Simulation summary

Pt3Li3Sn2 in Pmm2 / DFT-PBE / volume 16.3 Å^3/atom
Li8HfO6 in R-3 / DFT-r2SCAN / calculated minimum direct band gap 6.386 eV
CsKMnF4 in I4mm, using the RbKMnF4 cell parameters / DFT-PBEsol / magnetic moment 0.71 μB per atom
HfSn2TiO8 in C2/m / SevenNet-l3i5 (machine-learned potential) / volume 12.2 Å^3/atom
Sr3V2O5F2 in I4/mmm / PBE+U / heat of formation -3.15 eV per atom
ordered In0.5Al0.5N in P3m1, uniaxial strain ε = +1% along [0001] / DFT-PBE (remark: without LO-TO splitting) / highest optical phonon frequency at Γ 680 cm⁻¹
CdGa2SnO6 in P-6m2, using the CdIn2SnO6 cell parameters / r2SCAN+rVV10 / D(E) averaged from about 0.2 eV below to about 0.2 eV above E_F 0.086 states/eV per atom
La2SiGeO7 in Cm / MACE-MPA-0+D3(BJ) (machine-learned potential) / heat of formation -3.10 eV per atom
ordered Sc0.5In0.5N in R-3m, uniaxial strain ε = -0.8% along [0001] / DFT-PBEsol / electron band mass 0.71 m0
GeSb2STe3, sheet / DFT-HSE06 (remark: doubtful) / electron affinity χ 4.12 eV
PbTiO3, two-dimensional crystal / DFT-PBEsol / ionization potential (IP) 4.84 eV
Ta2O5 in Pmmn, uniaxial strain ε = +0.75% along [010] / DFT-PBE / hole effective mass m_h* harmonically averaged over directions 2.287 m0 / elastic strain energy 0.522 meV per atom / uniaxial stress σ (positive in tension) 1.728 GPa